DFT results

amorphous SiO$_2$ with 4.1 OH/nm², band of the antisymmetric C-H stretch of CH3 bonded to C (2 modes per cell) at the reacting site before the step O-H* + O-Si(nPr)Cl2* → (O)2Si(nPr)Cl* + HCl (earlier: Si(nPr)Cl3 binds at O-H and loses Cl as HCl), 1.5 nm² per periodic cell by r2SCAN+rVV10 (remark: such values missed their lab check in r2SCAN+rVV10; one small patch, and a learned potential made the glass) -> harmonic wavenumber (intensity-weighted mean) 3098 cm-1, anharmonic wavenumber (Morse estimate) 2972 cm-1, harmonic wavenumber with D in place of H 2294 cm-1